DFT results

When Fr2PdSe2 (space group Immm, No. 71) is calculated with r2SCAN+rVV10, the nearest neighbours (Pd–Se) is 2.51 Å and the nearest neighbours (Fr–Se) is 3.68 Å.
When Fr2ReI6 (space group Fm-3m, No. 225) is calculated with r2SCAN+rVV10, the nearest neighbours (Re–I) is 2.74 Å and the nearest neighbours (Fr–I) is 4.06 Å.
We ran r²SCAN on NiCu3 (space group Cmmm) and found that its nearest neighbours (Ni–Cu) is 2.43 Å and its nearest neighbours (Cu–Cu) is 2.45 Å.
When Cs6VP4 (space group P63mc, No. 186) is calculated with r2SCAN+rVV10, the nearest neighbours (V–P) is 2.26 Å and the nearest neighbours (Cs–P) is 3.48 Å.
We ran r2SCAN+U on Na2TiV2O6 (space group C2/m, No. 12) and found that its nearest neighbours (Ti–O) is 1.98 Å, its nearest neighbours (V–O) is 1.99 Å and its nearest neighbours (Na–O) is 2.39 Å.
We ran r²SCAN on Y2CuPdO6 (space group P21/c, No. 14) and found that its nearest neighbours (Cu–O) is 1.92 Å, its nearest neighbours (Pd–O) is 2.01 Å and its nearest neighbours (Y–O) is 2.26 Å.
We ran r²SCAN on K5NaO3 (space group C2/m, No. 12) and found that its nearest neighbours (Na–O) is 2.34 Å and its nearest neighbours (K–O) is 2.55 Å.
When NiCo3(PO4)4 (space group Pm, No. 6) is calculated with r2SCAN+U, the nearest neighbours (P–O) is 1.52 Å, the nearest neighbours (Co–O) is 1.85 Å and the nearest neighbours (Ni–O) is 1.86 Å.